| crystal | symmetry | functional | result |
|---|---|---|---|
| As1 Ca1 N1 Sr2 | Imma | r2SCAN+rVV10 | CBM effective mass 0.26 m₀ |
| Cl1 O4 W1 Y1 | C2/m | r²SCAN | E above hull 0.0 meV atom⁻¹; energy of cohesion 6.37 eV/atom; density 5.07 g/cc; ΔH_f (incl. SOC) -2.832 eV/atom |
| Cs3Bi2PuTe6 | C2/m | r2SCAN+rVV10 | energy separation to the next valence band of the same spin 0.07 eV; energy distance to the opposite-spin VBM 0.52 eV |
| N2 Nb1 Ti4 | R-3m | r²SCAN | Ti–N nearest-neighbor distance 2.06 angstrom; shortest Nb–Nb bond length 2.97 angstrom |
| Ga1 Mn1 Pt1 | P-6m2 | r²SCAN | ε_2^inter(3 eV) 13; ε_2^inter(5 eV) 9.3 |
| At1 La1 Li2 O6 | R-3 | r²SCAN | magnitude of e²qQ/h at the O site 8.84 MHz; highest nuclear quadrupole resonance frequency of oxygen 2.65 MHz |
| C20H11NO2 | C2/c | r2SCAN+rVV10 | hole effective mass along [010] 1.8 m₀; hole effective mass m_h* at 2° to the [101] axis 3.0 m₀; hole effective mass m_h* at 6° to the [10−1] axis 3.9 m₀ |
| La1 Mg1 Te2 | Amm2 | HSE | theoretical band gap 0.00 eV |
| La2Al2Sn | Cmcm | r²SCAN | V_zz(Sn) -6.65 ×10²¹ V/m²; EFG asymmetry parameter η at the Sn site 0.22 |
| Al1 Ge2 Mg1 Y1 | P3m1 | r²SCAN | ρλ product along the least favorable axis 147 ×10⁻¹⁶ Ω m² |
| Li8AuIn2 | R-3m | r²SCAN | volume-normalised absorption cross-section of a small spherical particle in water over 400–700 nm 43 μm²/μm³; volume-normalised absorption cross-section of a small spherical particle in water over 700–1350 nm 3.4 μm²/μm³ |
| Er1 Mo2 O9 Sb1 | C2/c | r2SCAN shifted to the HSE06 gap | long-wavelength index of refraction 2.05; clamped-ion dielectric permittivity ε(∞) 4.21; index of refraction at 589 nm 2.11; birefringence in the long-wavelength limit 0.037; Δn at 589 nm 0.043; reciprocal dispersive power 24 |
| Cl4 F2 Ir1 Rb2 | C2/m | r2SCAN+rVV10 | formation energy per atom -1.80 eV/atom |
| Ba1 Lu2 O4 | Cmcm | HSE | theoretical smallest direct band-gap energy E_g,dir 4.43 eV; theoretical band gap with SOC 4.36 eV; theoretical minimum direct band gap with spin-orbit coupling 4.38 eV |
| B14 Ca1 Co1 | Imma | HSE | theoretical band gap 1.53 eV |
| C26H20O4 | P-1 | HSE | theoretical band gap 4.93 eV |
| BiInTeO6 | P-31c | r²SCAN | ratio of bulk modulus to shear modulus 2.23; longitudinal sound velocity 5.49 km s⁻¹; shear wave velocity 2.91 km s⁻¹; mean sound velocity v_m 3.25 km s⁻¹; Debye temperature θ_D 403 K; minimum lattice contribution to the thermal conductivity 1.1 W m⁻¹ K⁻¹ |
| Al2 Pt3 Ti1 | P-3m1 | r²SCAN | reflectance at a wavelength of 450 nm 42 %; reflectance at a wavelength of 550 nm 52 %; reflectance at a wavelength of 633 nm 57 %; reflectance at a wavelength of 650 nm 57 % |
| O6 Ru1 Sb1 Sn1 | P4_2nm | r²SCAN | average partial charge on tin by Bader partitioning 2.61 e; average partial charge on ruthenium by Bader partitioning 1.65 e; average partial charge on antimony by Bader partitioning 3.03 e; average partial charge on oxygen by Bader partitioning -1.21 e |
| As1 Gd2 O2 Sb1 Zn2 | P4mm | r²SCAN | V_zz(Zn) -0.82 ×10²¹ V/m²; EFG asymmetry parameter η at the Zn site 0.43; magnitude of e²qQ/h at the Zn site 2.43 MHz; highest nuclear quadrupole resonance frequency of zinc 0.705 MHz; V_zz(Sb) 9.03 ×10²¹ V/m²; EFG asymmetry parameter η at the Sb site 0.00 |
| Al1 Au2 Ge1 La1 | P4/nmm | r²SCAN | position of the reflectivity dip 600 nm; R_min at the reflectivity dip 47 % |
| Ti2Nb6Mo | P-1 | r²SCAN | DOS at E_F 1.23 per eV per atom |
| F6 Ir1 Mg1 | R-3 | r²SCAN | elastic stiffness constant C15 2.8 GPa |
| Cs3Pb2MgBr9 | P-3m1 | r2SCAN+rVV10 | E above hull 31 meV atom⁻¹; energy of cohesion 3.18 eV/atom; density 4.67 g/cc; ΔH_f (incl. SOC) -1.561 eV/atom |